[HSEsol] copper(II) tetracyanidoborate (space group C2/m, #12), two-dimensional structure, 2-layer: calculated electronic band gap = 4.56 eV
[BEEF-vdW] Na₂AgPbCl₆ (space group R3, #146): electronic density of states near the Fermi level (within about 0.4 eV) = 0.293 states/eV per atom
[DFT (r2SCAN)] Ag₂IrF₆ (space group P-31m, #162): electronic density of states near the Fermi level (within about 0.4 eV) = 0.487 states/eV per atom, spin polarization ratio near the Fermi energy = -73.00 %, max. atomic spin moment ms = 0.531 μB
[PET-MAD-S 1.6 (machine-learned potential)] SrPd3Si (space group C2/m), Ag substituting for Pd (12-fold site), 1 in 18 (remark: doubtful: it relaxed to a cell whose proportions differ from the given one's by over 8%): ΔE_sub = 0.90 eV
[r2SCAN+SOC] Au₃Ag₃Ga (space group P6₃/m, #176), Cd_Ga center, 1/4 substitution (remark: doubtful: it includes the strain energy of another functional's geometry): ΔE_sub = -0.25 eV
[hybrid DFT (HSE06)] ordered In₀.₇₅Ga₀.₂₅As (space group Pm-3m, #221): electronic density of states near the Fermi level (within about 0.4 eV) = 0.433 states/eV per atom
[PET-OMAD-S (machine-learned potential)] rutile ruthenium oxide, Na_Ru center, 1/8 substitution: ΔE_sub = 0.43 eV
[HISS] HfWSi (space group Pnma, #62): electronic density of states near the Fermi level (within about 0.4 eV) = 0.283 states/eV per atom
[DFT (PBEsol)] Ti6CrMnIr4 (space group Amm2): atomic volume = 14.0 Å3/atom
[DFT (PBEsol)] Ti₃Co₄Al (space group P4/mmm, #123), Hg_Al center, 1/4 substitution: electronic density of states near the Fermi level (within about 0.4 eV) = 0.877 states/eV per atom, spin polarization ratio near the Fermi energy = 14.60 %, max. atomic spin moment ms = 0.602 μB
[AM05] (10-10) Mg₃Y₃CuZn₂ surface (space group P-62m, #189), 12.8 Å thin film: electronic density of states near the Fermi level (within about 0.2 eV) = 1.071 states/eV per atom
[PBEsol+DMFT] ordered Ba₀.₅Ca₁.₅SrFeO₆ (space group P-4, #81): largest screened d-shell local moment in the paramagnetic phase = 2.662 μB, largest instantaneous d-shell moment m_inst = 2.985 μB
[BEEF-vdW] (10-10) Tl₂MnGeCl₆ surface (space group R-3, #148), 8.3 Å thin film (remark: not the ground state; doubtful: the cells may differ in a second way, such as a distortion that only some of them made, so their differences needn't come from the stated change): calculated electronic band gap = 2.32 eV
[hybrid DFT (HSE06)] (10-10) La₂CrAl₃ surface (space group P6₃/mmc, #194), 9.9 Å thin film (remark: doubtful: it includes the strain energy of another functional's geometry): surface energy σ = 1.04 J/m²
[DFT (PBEsol)] Bi₃SeS₃ (space group P2₁/m, #11), Cl_Se center, 1/4 substitution (remark: doubtful): ΔE_sub = -0.29 eV
[DFT (LDA)] Pd₂NiAu (space group P4/mmm, #123) (remark: doubtful: the average over energy may be far from the value at the Fermi level itself, and can even change the other way): spin polarization ratio near the Fermi energy = -40.87 %
[HISS] PbCdS2 (space group P1): calculated largest Eg near the Fermi energy = 1.958 eV, calculated HOMO-LUMO energy gap ΔEHL = 1.958 eV
[DFT (r2SCAN)] VSe₂H, Vac_H⁰ center in a sheet, 48 atoms/cell: calculated largest Eg near the Fermi energy = 0.763 eV, calculated HOMO-LUMO energy gap ΔEHL = 0.763 eV
[DFT (r2SCAN)] (101) Sc₂Cu₂In surface (space group P4/mbm, #127), 12.3 Å thin film (remark: doubtful: the cells may differ in a second way, such as a distortion that only some of them made, so their differences needn't come from the stated change): surface energy σ = 1.51 J/m²
[DFT (LDA)] V4Mo3 (space group R-3m), (0001) surface, 18.6 Å film: electronic density of states near the Fermi level (within about 0.2 eV) = 0.914 states/eV per atom
[hybrid DFT (HSE06)] alpha-TiAu, Cd_Au center, 1/16 substitution: ΔE_sub = 0.69 eV
[r2SCAN+rVV10] Ca₂Zn₂Bi₃ (space group P-1, #2), V_Bi⁰ center (next to 3 Ca and 4 Zn), vs. pure elements, 28 atoms/cell: formation energy = 1.76 eV
[hybrid DFT (HSE06)] ScTiCo₄Ga₆ (space group Amm2, #38): ΔE_mix vs. Cmcm ScCo₂Ga₃ and Cmcm TiCo₂Ga₃ = 9.384 meV/atom
[DFT (r2SCAN)] RuAgBi₂O₆ (space group R3, #146): calculated largest Eg near the Fermi energy = 0.539 eV, calculated HOMO-LUMO energy gap ΔEHL = 0.539 eV
[rVV10] Ta₂WVS₈ (space group P-6m2, #187), Bi_S center (site 4 of 4), 1/24 substitution: electronic density of states near the Fermi level (within about 0.4 eV) = 0.572 states/eV per atom, spin polarization ratio near the Fermi energy = -8.08 %, max. atomic spin moment ms = 0.872 μB
[DFT (LDA)] Hf2CoAl8 (space group P4/mmm), Zr substituting for Hf, 1 in 8 (remark: doubtful: it includes the strain energy of another functional's geometry): ΔE_sub = -0.39 eV
[hybrid DFT (HSE06)] silver zinc phosphate (space group I-4, #82), Sn_P center, 1/5 substitution: calculated largest Eg near the Fermi energy = 2.680 eV, calculated HOMO-LUMO energy gap ΔEHL = 0.177 eV, total spin moment per cell = 1 μB, max. atomic spin moment ms = 0.126 μB
[DFT (LDA)] Cu₂IrBr₆ (space group R-3, #148): electronic density of states near the Fermi level (within about 0.4 eV) = 0.879 states/eV per atom, spin polarization ratio near the Fermi energy = -17.58 %, max. atomic spin moment ms = 0.200 μB
[DFT (PBEsol)] NiAl₂ (space group I4/mmm, #139), Si_Al center (10-fold site), 1/20 substitution: ΔE_sub = -0.18 eV
[r2SCAN+rVV10] VCoGe (space group Pnma), (010) surface, 5.5 Å film (remark: doubtful): work function φ = 4.62 eV
[DFT (PBEsol)] Au₃Cu₅Sn₈ (space group P-3m1, #164): electronic density of states near the Fermi level (within about 0.4 eV) = 0.339 states/eV per atom
[MACE-MPA-0+D3(BJ) (machine-learned potential)] Sb₂Se₂Te (space group R-3m, #166), Pt_Sb center, 1/26 substitution: ΔE_sub = 0.24 eV